When Sc$_2$N (No. 141) is calculated with HSE06 (remark: without LO-TO splitting), the top optical phonon is 468 cm⁻¹.

When PtCu3 (Cmmm) is calculated with r2SCAN (remark: without LO-TO splitting), the top optical phonon is 257 cm⁻¹.

We ran r²SCAN+rVV10 on ordered TiS$_{0.4}$Se$_{1.2}$Te$_{0.4}$ (No. 156) (remark: without LO-TO splitting) and found that its top optical phonon is 362 cm⁻¹.

We ran rVV10 on HBr phase III (pressure: 0.5 GPa) (remark: without LO-TO splitting) and found that its top optical phonon is 2167 cm⁻¹.

When CaCrF6 (R-3m) (on the lattice of SrCrF6) is calculated with PBEsol (remark: without LO-TO splitting), the top optical phonon is 600 cm⁻¹.

When Sc$_4$As$_3$S (No. 65) is calculated with PET-MAD-S 1.6 (machine-learned potential) (remark: without LO-TO splitting), the top optical phonon is 262 cm⁻¹.

We ran PBEsol on Ba$_2$Mg$_2$P$_2$O (No. 139) (remark: without LO-TO splitting) and found that its top optical phonon is 391 cm⁻¹.

We ran r2SCAN on wurtzite AlP (No. 186) ((0001) in-plane biaxial strain of -0.8%) (remark: without LO-TO splitting) and found that its top optical phonon is 447 cm⁻¹.

When B$_2$PAs (No. 115) (pressure: 4 GPa) is calculated with SOGGA11 (remark: without LO-TO splitting), the top optical phonon is 770 cm⁻¹.

We ran PBEsol on Ta$_5$Mo$_3$ (No. 229) (remark: without LO-TO splitting) and found that its top optical phonon is 223 cm⁻¹.

When SrNiAuCd (R3m) is calculated with HSE06 (remark: without LO-TO splitting), the top optical phonon is 180 cm⁻¹.

We ran r2SCAN on Y$_2$Se$_3$ (No. 167) (at the lattice parameters of Sc$_2$Se$_3$) (remark: without LO-TO splitting) and found that its top optical phonon is 275 cm⁻¹.

We ran PBEsol on CrAs$_2$ (No. 12) (+4.5% strain applied along the [001] axis) (remark: without LO-TO splitting) and found that its top optical phonon is 353 cm⁻¹.

When Al2Sc3N5 (C2/m) is calculated with r2SCAN (remark: without LO-TO splitting), the top optical phonon is 745 cm⁻¹.

We ran PET-OMat-S (machine-learned potential) on hexagonal Mn$_3$Ge (No. 194) ((0001) in-plane biaxial strain of +2.4%) (remark: without LO-TO splitting) and found that its top optical phonon is 266 cm⁻¹.

When Na$_2$AcLuTe$_4$ (No. 10) is calculated with MACE-MPA-0+D3(BJ) (machine-learned potential) (remark: without LO-TO splitting), the top optical phonon is 183 cm⁻¹.

When L12 Pt$_3$In (+1.5% strain applied along the [111] axis) is calculated with r2SCAN (remark: without LO-TO splitting), the top optical phonon is 180 cm⁻¹.

We ran PET-MAD-S 1.6 (machine-learned potential) on Hf$_4$C$_2$AsSe (No. 187) (remark: without LO-TO splitting) and found that its top optical phonon is 548 cm⁻¹.

When VRuGe (No. 187) is calculated with PET-MAD-S 1.6 (machine-learned potential) (remark: without LO-TO splitting), the top optical phonon is 280 cm⁻¹.

When RuNi$_2$Cu (No. 187) ((11$\bar{2}$0) in-plane biaxial strain of +0.5%) is calculated with r2SCAN (remark: without LO-TO splitting), the top optical phonon is 276 cm⁻¹.

When TaW$_2$Mo (No. 6) is calculated with PET-OMAD-S (machine-learned potential) (remark: without LO-TO splitting), the top optical phonon is 229 cm⁻¹.

When SrAl$_3$Si (No. 107) is calculated with PET-MAD-S 1.6 (machine-learned potential) (remark: without LO-TO splitting), the top optical phonon is 351 cm⁻¹.

We ran PBEsol on MgZnGeS4 (I-4) (-1.2% uniaxial strain along [110]) (remark: without LO-TO splitting) and found that its top optical phonon is 386 cm⁻¹.

We ran SevenNet-0+D3(BJ) (machine-learned potential) on Cs2YbCl4 (I4/mmm) (+1.5% biaxial strain in the (001) plane) (remark: without LO-TO splitting) and found that its top optical phonon is 220 cm⁻¹.